amorphous HfO$_{2}$ with 6.7 OH/nm², diethylzinc adsorbed on a full inhibitor layer of aniline (bound by aniline + OH* → C6H6N* + H2O; 4.2 per nm²), less one molecule per cell,, supercell area of 1.19 nm² by r2SCAN+rVV10 (remark: one patch of a glass that a learned potential made) => d$_{min}$(Zn_molecule–C_inhibitor) 2.96 Å, precursor Zn height relative to the top of the undisturbed layer (highest heavy atom) -1.2 Å, Q$_{Bader}$(adsorbate) -0.02 e